Calculated properties

At the anisotropic Eliashberg theory in r2SCAN level, Hf4C3N (R-3m) shows a superconducting temperature by anisotropic Eliashberg theory in r2SCAN of 0.0 K.

At the anisotropic Eliashberg theory in r2SCAN level, CoTcLa6 (P-31m) shows a superconducting temperature by anisotropic Eliashberg theory in r2SCAN of 3.2 K.